Simulation summary

Task: estimate the PBE0-D3(BJ)//ωB97X-D3(BJ) result for the gas-phase dissociative electron attachment e⁻ + CrO2H2 → Cr(O)H2 + O⁻ (remark: not checked against measurements; the double hybrid and the other functionals disagree).
Answer: thermochemical threshold energy at 0 K 3.10 eV

Task: estimate the DFT-LDA result for ZrO2:Ti (Pca2₁, Ti on 3.12% of cation sites) (fully relaxed, single Zr31TiO64 SQS) (remark: not checked against measurements).
Answer: mean optical permittivity 5.57

Q: What does PBEsol on r2SCAN geometries give for dissolved Co in Mo2N (I41/amd) (rich limits set by the pure elements or spontaneous vacancies, ignoring other compounds) (remark: not checked against measurements; the host's order may not be its lowest; the perfect host can distort, which makes this less sure; a lower, rearranged form of the interstitial may be missing; this route is in doubt)?
A: The equilibrium activation energy of diffusion as an interstitial, from its most stable site (Mo-rich) is 3.97 eV and the equilibrium activation energy of diffusion as an interstitial, from its most stable site (N-rich) is 4.27 eV.

Q: What does PBEsol on HSE06 geometries give for a nitrogen–nitrogen defect pair (NO–NO) in zinc oxide (charge -1, spin 1/2, about Cs symmetry, nucleus: Zn with 1 N at 1.93 Å and 3 O at 2.00 to 2.02 Å, 1.93 Å from the atom with the most spin) (remark: the isotropic part lacks core polarization)?
A: The isotropic ⁶⁷Zn hyperfine coupling a is -12.9 MHz and the axial ⁶⁷Zn hyperfine coupling b (A∥ = a + 2b) is 1.84 MHz.

Task: estimate the scalar-relativistic r2SCAN result for an isolated pair of neutral Pd and Xe atoms (lowest electronic state found, spin-unrestricted).
Answer: expectation value of S² (0.8 Å apart) 2.01, expectation value of S² (0.9 Å apart) 0.40, expectation value of S² (1 Å apart) 0.00, expectation value of S² (1.1 Å apart) 0.00, expectation value of S² (1.2 Å apart) 0.00 and expectation value of S² (1.3 Å apart) 0.00

Task: estimate the r2SCAN meta-GGA result for Ga-site Tl at the (111) ISF in cubic gallium antimonide (#216) (defect charge of 0) (remark: not checked against measurements).
Answer: segregation energy (on the site nearest the fault plane, negative if bound) -0.032 eV and change in the fault energy per 1% of sites (estimated for a dilute random solution) 0.0 mJ/m²

Task: estimate the r2SCAN on r2SCAN+rVV10 geometries result for a surface Al atom (bonded to 5 O; 0.7 Å below the adsorbate-free surface's top heavy atom) beside reacted AlMe3 (split into CH3Al (on O) and 2 × CH3 (on Al)) on pristine (0001) facet of α-phase Al2O3 (θ = 0.73 nm⁻²) (remark: other products may be lower).
Answer: Bader charge of Al (ground state) 2.48 e and Bader charge of Al (with the core hole, counting its charge) 2.92 e

Task: estimate the DFT (PBEsol) result for tetragonal La1 Pd2 Si2 (#139) (remark: not checked against measurements).
Answer: ballistic conductance per area (across the (001) plane) 0.745 ×10¹⁵ S/m², ballistic conductance per area (across the (100) plane) 0.541 ×10¹⁵ S/m², ballistic conductance per area (across the (110) plane) 0.532 ×10¹⁵ S/m², ballistic conductance per area (across the (101) plane) 0.603 ×10¹⁵ S/m², ballistic conductance per area (across the (111) plane) 0.565 ×10¹⁵ S/m² and ballistic conductance per area (mean over all planes) 0.633 ×10¹⁵ S/m²

Q: What does ωB97M-V//ωB97X-D3(BJ) give for the gas-phase dissociation Ta(NMe2)2⁻ → Ta(NMe2) + NMe2⁻ (remark: not checked against measurements)?
A: The dissociation energy at 0 K is 3.50 eV.

Task: estimate the a collision-limit estimate on ωB97M-V//PBE0-D3(BJ) result for the gas-phase reaction SiCl3(OH) → SiCl3 + OH (remark: not checked against measurements).
Answer: log10 of an upper bound on the high-pressure rate constant in s⁻¹ (200 °C) -41.9, log10 of an upper bound on the high-pressure rate constant in s⁻¹ (300 °C) -31.5 and log10 of an upper bound on the high-pressure rate constant in s⁻¹ (400 °C) -24.2

Task: estimate the r2SCAN ΔSCF on r2SCAN+rVV10 geometries result for a surface Ru atom (bonded to 12 Ru; 2.2 Å below the surface's top heavy atom; one of 8 alike) of clean (10-10) surface of ruthenium.
Answer: core-level Ru 3d5/2 binding energy (from the Fermi level, calibrated to one measured line) 280.14 eV, core-level Ru 3d5/2 binding-energy shift (relative to the substrate's own line) 0.15 eV, initial-state part of the Ru 3d5/2 shift (relative to the substrate's own line) 0.20 eV and final-state (screening) part of the Ru 3d5/2 shift (relative to the substrate's own line) -0.05 eV

Q: What does r2SCAN+rVV10 give for TaF5 adsorbed on silanol-terminated α-cristobalite SiO2(101), 4.9 single (non-geminal) silanols per nm² (associative (non-dissociative) adsorption at 0.61 nm⁻²) (remark: this method missed its lab check; counts from the monomer, though the vapour can be largely dimers)?
A: The adsorption energy (negative if bound) is -1.36 eV.